Calculated properties

Within DFT (r2SCAN), the (001) PbF3 surface (Fm-3m) (slab thickness = 9.0 Å) is found to have a computed band gap of 3.1 eV.
Within HSE06+D3(BJ), NbW2Mo2S10 (Cm) is found to have a computed band gap of 0.0 eV.
the (110) MgPd2Cu surface (Fm-3m) (slab thickness = 6.4 Å) was studied in DFT (LDA), where its computed band gap equals 0.0 eV.
Within hybrid DFT (HSE06), the (100) surface of CaAg2Ga2 (P4/nmm) (4.3 Å film) is found to have a computed band gap of 0.0 eV.